Calculated properties

gaseous TeCl(NiPr2)⁺, doublet, cation of: chloro(diisopropylamido)tellurium by ωB97X-D3(BJ) (remark: the ion is at best metastable) => distance between Te and Cl 2.271 Å, distance between Te and N 1.952 Å, Cl–Te–N angle 99 °